DFT results

- NH2-functionalized (101) face of α-cristobalite SiO2 (4.9 groups/nm²), band of the Si-N stretch of NH2 bonded to Si (3 modes per cell) at the reacting site before the step N-H* + Hf(NEtMe)4 → N-Hf(NEtMe)3* + HNEtMe, 1.6 nm² cell: PBEsol (remark: not checked against measurements; one of several forms of this termination; rough, from few k-points) infrared band strength per cell, summed over the two in-plane axes 75 km/mol